First-principles data

A C atom (bonded to 3 H and Pt; 4.3 Å above the adsorbate-free surface's top heavy atom; one of 2 alike) of intact adsorbed Pt(MeCp)Me3 on Ir(111) surface with a 1/4 ML (2×2) oxygen overlayer in fcc hollow sites (coverage = 0.98/nm2) was studied in r²SCAN on r²SCAN+rVV10 geometries, where its initial-state Bader charge of C (no core hole) equals -0.06 e.
An In atom (bonded to 5 O; 3.25 Å from the defect) at interstitial H (charge -1; as H on metal; nearest metals Zn at 1.6 Å, Zn at 1.7 Å, Zn at 2.9 Å, Zn at 3.1 Å and In at 3.3 Å) in underdense amorphous InGaZnO₄ of density 5.53 g/cm³ was studied in r²SCAN (remark: not checked against measurements; a learned potential made the glass; usually not the lowest form at this charge; without the cell's charged background, about 0.2 eV higher per unit of positive charge; with the core hole its sign may differ), where its initial-state In 1s core-level binding energy shift relative to the In average in the defect-free film equals 0.25 eV and its In 1s binding energy shift in the initial-state approximation, relative to the same atom without the defect equals -0.07 eV.
a substrate-free ZrO₂ film 3 cation layers thick, cut parallel to the (100) plane of the antipolar Pbca crystal (indices defined for lattice constants 10.1, 5.3, 5.1 Å, nothing adsorbed) was studied in HSE06 on r²SCAN+rVV10 geometries (remark: this method missed its lab check; it may have no barrier to the lower form; only metastable; the k-mesh can miss a band edge), where its bulk-referenced ionization potential on the side with the higher vacuum level equals 8.70 eV and its bulk-referenced ionization potential on the side with the lower vacuum level equals 8.33 eV.
Within scalar-relativistic PBE0, a pair of neutral O and K atoms in vacuum (ΔE = E_pair − ΣE_atom, lowest electronic state identified) (remark: not checked against measurements) is found to have an interaction energy at a separation of 0.35 Å of 996.8 eV, an interaction energy at a separation of 0.4 Å of 725.4 eV, an interaction energy at a separation of 0.45 Å of 546.2 eV, an interaction energy at a separation of 0.5 Å of 417.2 eV, an interaction energy at a separation of 0.6 Å of 236.9 eV and an interaction energy at a separation of 0.7 Å of 131.9 eV.
Within r²SCAN, germanium-doped zinc blende Al₀.₇₅Sc₀.₂₅N, 6.25% of cation sites, with vacancy compensation on 2.08% of cation sites (fully relaxed Al₃₂Sc₁₂Ge₃N₄₈ supercell, one special quasi-random structure) (remark: not checked against measurements) is found to have a ΔE relative to wurtzite of 98.8 meV per formula unit.
Within ωB97M-V//ωB97X-D3(BJ), gaseous Al(vinyl)Cl (name: chloro(vinyl)aluminium) is found to have an Al 3s character of the vertically ionized orbital of 36 %, an Al 3p character of the vertically ionized orbital of 32 %, a C 2p character of the vertically ionized orbital of 10 %, a Cl 3p character of the vertically ionized orbital of 10 %, an ionized-orbital character not attributable to occupied free-atom shells (vertical ionization) of 7 % and a r.m.s. radius of the orbital that loses an electron on vertical ionisation of 1.8 Å.
An O atom (bonded to 3 In; to 4 In without the defect; 1.65 Å from the defect) at interstitial H (charge -1; as a hydroxyl; nearest metals In at 2.3 Å, In at 2.6 Å, In at 2.7 Å, In at 2.8 Å and In at 3.0 Å) in In₂O₃ in the amorphous phase was studied in r²SCAN (remark: not checked against measurements; a learned potential made the glass; it may ionize in a larger cell; metals trap two of the electrons, and in HSE06 such forms are almost never as stable as charge +1; includes a lasting rearrangement of the glass; without the cell's charged background, about 0.2 eV higher per unit of positive charge; with the core hole its sign may differ), where its initial-state O 1s core-level binding energy shift relative to the O average in the defect-free film equals -0.08 eV and its O 1s binding energy shift in the initial-state approximation, relative to the same atom without the defect equals -0.53 eV.
Within optB88-vdW//rev-vdW-DF2, the reaction CpH* → (Cp)* + H* on Al-terminated γ-TiAl(110) (remark: the same calculation in rev-vdW-DF2 missed its lab check) is found to have an Ea from the adsorbed reactant of 0.75 eV and an energy of the activated complex relative to the reactant in the gas phase of 0.06 eV.
An O atom (bonded to 2 In, 1 Ga and 1 Zn; 4.00 Å from the defect) at interstitial H (charge +1; as a hydroxyl; nearest metals In at 2.6 Å, In at 2.7 Å, In at 2.7 Å, Zn at 2.9 Å and Ga at 3.0 Å) in amorphous In-Ga-Zn oxide (In:Ga:Zn = 3:1:2) was studied in r²SCAN (remark: such values missed their lab check; a learned potential made the glass; the structure isn't a minimum in HSE06), where its C_Q (e²qQ/h) of ¹⁷O equals -2.02 MHz and its ηQ equals 0.59.
Within harmonic transition-state theory on r²SCAN+rVV10//rev-vdW-DF2, the decomposition of surface-bound N₂O to surface-bound NO and nitrogen adatom on Ru(0001) (remark: the same calculation in rev-vdW-DF2 missed its lab check on barriers) is found to have a 200 °C forward rate constant, log10(k/s⁻¹) of 11.9, a 300 °C forward rate constant, log10(k/s⁻¹) of 12.1, a 400 °C forward rate constant, log10(k/s⁻¹) of 12.2, a common logarithm of the rate constant of the back reaction in s⁻¹ per site, at 300 °C and unit coverages of -7.6 and a log₁₀ of the surface reaction probability per collision from the gas phase at 300 °C of 0.0.
Within ωB97M-V/SMD//B3LYP-D4, W–O bond scission in WO₂(OH)-OWO₂OH, a molecular model of WO₃, via acidic hydrolysis with H₃O⁺ in water (3 additional explicit water molecules, 1 M etchant, hydrolysis) (remark: this method missed its lab check; the change with temperature is unreliable; probably too high, as the hydronium must stay beside the bond; the metal has fewer neighbors than in many solids, so may react far more easily than its film; the metal may hold too few waters; ωB97M-V's barriers on metals are below measured ones; forms with a further bridge, which can be much lower, were left out) is found to have a Gibbs free energy barrier at 80 °C (largest rise from the reactants or any preceding minimum) of 59.9 kJ/mol, a log10 of the Eyring rate constant per bond (s⁻¹) at 80 °C and 1 M etchant of 4.0, a Gibbs free energy barrier at 160 °C (largest rise from the reactants or any preceding minimum) of 78.6 kJ/mol and a log10 of the Eyring rate constant per bond (s⁻¹) at 160 °C and 1 M etchant of 3.5.
A substitutional Be impurity at the Si site (Be_Si) in 3C-SiC was studied in DD-RSH-CAM, where its r_min(Be–C), charge state q = 0 equals 1.77 Å, its Δr(Be) from the lattice site, q = 0 equals 0.20 Å, its r_min(Be–C), charge state q = -1 equals 1.82 Å and its Δr(Be) from the lattice site, q = -1 equals 0.25 Å.
Within CCSD(T)//ωB97X-D3(BJ), the SH + O⁻ channel of DEA to gaseous S(O)H (remark: not checked against measurements) is found to have a 0 K thermochemical threshold energy of 2.71 eV.
the reaction CHC* → CH* + C* on Al/Ni-terminated NiAl(110) was studied in rev-vdW-DF2 (remark: the saddle has no imaginary mode on a rigid slab), where its TS bond distance of the cleaving C–C bond equals 2.28 Å, its net Bader charge of the adsorbate at the transition state equals -2.88 e and its zero-point energy correction to the forward activation energy equals -0.06 eV.
An O atom (bonded to 3 In and 2 Zn; 3.43 Å from the defect) at an O vacancy (charge 0; the missing O was bonded to 2 In and 2 Zn; nearest metals In at 1.5 Å, Zn at 1.9 Å, In at 2.6 Å, Zn at 3.0 Å and Zn at 3.0 Å) in amorphous In-Zn oxide (In:Zn = 1:2) was studied in r²SCAN (remark: not checked against measurements; a learned potential made the glass; with the core hole its sign may differ), where its initial-state O 1s core-level binding energy shift relative to the O average in the defect-free film equals 0.21 eV and its O 1s binding energy shift in the initial-state approximation, relative to the same atom without the defect equals -0.04 eV.
Within PBE0-D3(BJ)//ωB97X-D3(BJ), the gas-phase dissociation Zr(NMe2)2(OH)2 → Zr(NMe2)(OH)2 + NMe2 (remark: not checked against measurements) is found to have a bond dissociation energy at 0 K of 3.53 eV.
Si-N bond breaking by H2O (NH₃-assisted, aqueous, Si3N4 cluster model Si(OH)₃-N(SiH₃)₂) (1 M etchant, 3 more waters treated explicitly, associative channel) was studied in PBE0-D3(BJ)/SMD//B3LYP-D4 (remark: this method missed its lab check; ωB97M-V's Si-N barriers are far below those from measured etch rates), where its Gibbs free energy barrier at 25 °C (largest rise from the reactants or any preceding minimum) equals 70.4 kJ/mol and its log10 of the Eyring rate constant per bond (s⁻¹) at 25 °C and 1 M etchant equals 0.5.
orthorhombic CuZr₂Ge₄ (Cmcm) (r2SCAN cell and atomic positions, with b > a > c) was studied in PBEsol + Boltzmann transport with a constant mean free path (remark: not checked against measurements), where its three-axis average of the transverse orbital MR at a field-mean free path product of 100 T nm equals 3.5 %, its three-axis average of the transverse orbital MR at a field-mean free path product of 1000 T nm equals 79 %, its longitudinal orbital MR ratio [ρ(B) − ρ(0)]/ρ(0) at Bℓ = 100 T nm, three-axis mean equals 1.7 % and its longitudinal orbital MR ratio [ρ(B) − ρ(0)]/ρ(0) at Bℓ = 1000 T nm, three-axis mean equals 21 %.
Within GGA-PBEsol, a 4-atom Ru cluster on bare β-Si₃N₄(0001) (best structure from the search, no reaction with the substrate) (remark: the same calculation in r2SCAN+rVV10 missed its lab check; an atom lies within the surface; the surface is metastable, as it has a lower form) is found to have an energy required to detach a single atom from the cluster onto the bare surface as an isolated adatom of -0.15 eV.
Within CCSD(T)//ωB97X-D3(BJ), the gas-phase ion-pair formation e⁻ + BH(NMe2)2 → BH(NMe2)⁺ + NMe2⁻ + e⁻ (remark: not checked against measurements) is found to have a 0 K thermochemical threshold energy of 10.68 eV.
1L-ZrS₂ on polar 1L-Ga₂Se₃ (α-In₂Se₃ type) (1×1/1×1 stacking, polar layer strained to match, polarization pointing toward ZrS₂ on its tetrahedral side) was studied in optB86b-vdW (remark: not checked against measurements; rough, as the gap is nearly or fully closed), where its Eb equals 23.25 meV/Å² and its van der Waals gap (distance between facing atomic planes) equals 3.000 Å.
Within r²SCAN, Ni-doped monoclinic ZrO₂ (P21/c) with Ni on 9.38% of cation sites and charge-compensating vacancies on 4.69% of O sites (fully relaxed Zr₂₉Ni₃O₆₁ supercell, one special quasi-random structure) (remark: not checked against measurements) is found to have a shortest pseudocubic lattice parameter of 5.159 Å, an intermediate edge length of the pseudocubic cell of 5.181 Å and a longest cell edge in the pseudocubic setting of 5.324 Å.
Within B3LYP-D4/C-PCM with no outer waters, the water-solvated [MoO(OH)₃(H₂O)] complex (distorted trigonal bipyramidal, doublet) is found to have an O–H bond length for the most positively charged H of 0.973 Å, a zero-point energy of 178.0 kJ/mol and a molybdenum coordination number (CN) of 5.
Within r²SCAN, interfacial Ag at coincident Cu(111)/3C-SiC(1̄1̄1̄) (C-terminated) (areal solute density 1/0.72 nm⁻², commensurate 13:9 surface cells, θ = 13.9°, ε(SiC) = -1.4%, -1.4%) (remark: this method missed its lab check; an idealized interface, with no sites tried inside the SiC; includes a transfer of charge that parted faces wouldn't have) is found to have a free-surface minus interface segregation energy per solute atom (Rice-Wang, negative = embrittling), with the solute on the SiC fracture surface of 0.04 eV and a change in ideal work of separation per unit area on solute segregation, solute remaining on the SiC surface of 0.01 J m⁻².